amorphous form of InGaZnO4, Zn atom (neighbours O at 1.89, 1.89 and 2.12 Å; H at 1.65 Å; nearest metal Ga at 2.89 Å; 1.65 Å from the defect) at an O vacancy holding one H (charge 0; as H on metal; the missing O was bonded to 2 Ga and 1 Zn; nearest metals Ga at 1.7 Å, Ga at 1.8 Å, Zn at 2.0 Å, Zn at 3.8 Å and In at 3.8 Å) by r2SCAN (remark: not checked against measurements; a learned potential made the glass; it may ionize in a larger cell; the isotropic part lacks core polarization; this form is never the stable one in HSE06) → A_iso(⁶⁷Zn) 38.9 MHz, smallest-magnitude principal value of the ⁶⁷Zn hyperfine tensor 33.6 MHz, intermediate-magnitude principal value of the ⁶⁷Zn hyperfine tensor 35.7 MHz, principal value of A(⁶⁷Zn) with the largest magnitude 47.2 MHz